Computed values

HSE06+D3(BJ) run on Sc2OS2 in P4/nmm, tetragonal (remark: doubtful) finished: computed smallest direct gap = 0.570 eV
r2SCAN run on Ti2N2S in Cmc21, -1% uniaxial strain along [001] (remark: without LO-TO splitting) finished: highest zone-center phonon frequency = 788 cm-1